r2SCAN on HSE06 geometries gives the Na_Mg–N_O complex in MgO (Fm-3m) (charge +3, spin 1/2, about C1 symmetry, nucleus: Na with 5 O at 2.13 to 2.27 Å and 1 N at 2.31 Å, part of the defect, 2.31 Å from the atom with the most spin) a ²³Na quadrupolar coupling constant CQ of 3.58 MHz and an atomic spin population (Voronoi partitioning) of 0.000 electrons.
r2SCAN gives Si on C's site at the perfect 60° dislocation in C (Fd-3m) (Burgers vector 1/2⟨110⟩, line along ⟨110⟩, glide plane (111), core structure: glide set, with a 5/7 ring and its core atoms paired along the line, one defect per 10.1 Å of line) a shortest interatomic distance from Si in the bulk crystal (charge state 0) of 1.72 Å, a Lowdin charge of Si, bulk defect in charge state 0 of 1.27 e and a V_rel in bulk (charge state 0) of 9.0 Å^3.
rev-vdW-DF2 predicts that the reaction MoI4* → MoI3* + I* on Mo(110) precovered with 7.1 CH3 per nm² (1.12 nm² cell) (remark: this method missed its lab check on clean surfaces' barriers; the layer rearranges into a higher form than its reference, and a lower one may exist) has an Ea,app (from the gas-phase reactant) of -0.72 eV.
LAK on r2SCAN geometries predicts that an O atom (neighbours Ga at 1.86 Å (which has 3 O), Ga at 1.88 Å (4 O), Zn at 1.96 Å (4 O); 2.74 Å from the defect) at an O vacancy with one H 3.6 Å away (charge 0; as H on metal; the missing O was bonded to 1 Ga and 3 Zn; the metals nearest to the vacant site are Zn at 1.4 Å, Ga at 1.8 Å, Ga at 3.2 Å, Zn at 3.4 Å and Ga at 3.6 Å) in amorphous In-Ga-Zn oxide (In:Ga:Zn = 1:3:2) (remark: not checked against measurements; a learned potential made the glass; this form is never the stable one in HSE06) has an A_iso(¹⁷O) of -57.7 MHz, a smallest-magnitude principal value of the ¹⁷O hyperfine tensor of -46.9 MHz, a ¹⁷O hyperfine principal value (intermediate in magnitude) of -47.2 MHz and a largest-magnitude principal value of the ¹⁷O hyperfine tensor of -79.1 MHz.
r2SCAN+rVV10 predicts that the etch step *Ta + *OH + HF(g) + HF(g) → *Ta-F + HF(g) + H2O(g) (HF turning OH into H2O, with a second HF as the proton's relay) on a-Ta₂O₅ with 4.7 surface OH sites per nm² (at a site with one Ta that starts bonded to O at 1.88, O at 1.89, O at 1.90, O at 1.91 and O at 2.05 Å, 1.27 nm² cell) (remark: one patch of a glass that a learned potential made; the surface is metastable, as it has a lower form) has a newly formed Ta–F bond distance in the product state of 1.86 Å.
r2SCAN+rVV10 with HSE06 band edges gives Nb on Bi's site in rhombohedral Bi2Te3 (R-3m) (with the pure elements as reservoirs) (remark: not checked against measurements) a defect formation energy with EF halfway between the VBM and CBM of 0.26 eV and a lowest-formation-energy charge state at midgap of 1 e.
HSE06 predicts that the Wᵢ defect in monoclinic HfO₂ (P2₁/c) (total magnetic moment 1 μB for q = +5 and 0 μB for q = +4) (remark: the spin is unsure; an unsure charge correction; the host also self-traps holes; such values missed their lab check) has a luminescence band width at 0 K for capture of a hole by the defect with charge +4 of 0.49 eV.
PBE0-D3(BJ)/SMD//B3LYP-D4 predicts that the aqueous cleavage of the Si-O bond of SiF3-OSiH3 (a cluster model of SiO2) by HF2⁻ (2 further explicit waters, etchant at 1 mol/L, associative path) (remark: this method missed its lab check) has a ΔG(separated reactants → reactant complex) at 25 °C of 28.6 kJ/mol, a ΔG of the first intermediate (adduct) vs. separated reactants at 25 °C of -14.6 kJ/mol, a Gibbs energy change from the separated reactants to transition state 2 (formation of the Si–F bond accompanied by hydrogen transfer) at 25 °C of 5.2 kJ/mol, a ΔG(IM2) relative to isolated reactants (adduct, T = 25 °C) of -1.7 kJ/mol, a ΔG‡ of TS3 (step with 2 H transfers) with respect to the separated reactants at 25 °C of 2.6 kJ/mol and an Int3 adduct free energy vs. free reactants (25 °C) of -30.5 kJ/mol.
r2SCAN gives an O atom (bonded to 2 In, 1 Ga and 1 Zn; 3.65 Å from the defect) at an O vacancy (charge +2; the missing O was bonded to 2 In, 1 Ga and 1 Zn; nearest metals Ga at 2.0 Å, In at 2.1 Å, Zn at 2.2 Å, In at 2.2 Å and In at 3.4 Å) in amorphous In-Ga-Zn-O (In:Ga:Zn = 3:2:1) (remark: such values missed their lab check; a learned potential made the glass) a C_Q (e²qQ/h) of ¹⁷O of -3.02 MHz and an EFG asymmetry parameter η of 0.78.
rev-vdW-DF2 gives an ordered monolayer of the carboxylic acid C12H24O2 (R-COOH → RCOO* + ½ H2, R = undecyl) on clean Al(111) single-crystal surface (grafting density 4.84 molecules/nm², 1 per simulation cell) (remark: not checked against measurements; a thicker slab binds a little more weakly) a SAM formation energy per molecule vs the unfunctionalized surface and gas-phase precursor (negative if exothermic) of -2.61 eV and an areal reaction energy ΔE/A (uncoated surface and gas as reference, ΔE < 0 favorable) of -12.6 eV/nm².
HSE06 predicts that O-vacancy defect near the interface of an amorphous La₂O₃ film on amorphous HfO₂ (site in the amorphous La₂O₃ film, 4.9 Å off interface 1, CN = 4 (La)) (remark: one site in one model) has a total spin magnetization in charge state -2 of 0.00 μ_B, a smallest La-La interatomic distance across the vacant site (charge state -2) of 3.79 Å and a Hirshfeld spin moment of the La atom carrying the most spin, charge state -2 of -0.18 μ_B.
harmonic transition-state theory on rev-vdW-DF2 gives acac* → CH₃C(O)CHC(CH₂)O* + H* on the Rh(100) surface (acac: acetylacetonate) (remark: this method missed its lab check on barriers) a lg(k_fwd/s⁻¹) at 200 °C of 10.0, a lg(k_fwd/s⁻¹) at 300 °C of 10.4, a lg(k_fwd/s⁻¹) at 400 °C of 10.6 and a log10 kb (s⁻¹ per site, unit coverages) at 300 °C of 6.6.